Simulation summary

SrBi3Fe3TiO12 (P1) / r²SCAN+U / calculated density: 7.49 g/cm^3 / energy relative to the most stable decomposition products: 18 meV/atom
Pu2PCl2 (R-3m) / r²SCAN+rVV10 / calculated density: 7.41 g/cm^3 / energy relative to the most stable decomposition products: 45 meV/atom / cohesive energy Ec: 4.70 eV atom⁻¹ / electronic DOS g(EF): 0.53 per eV per atom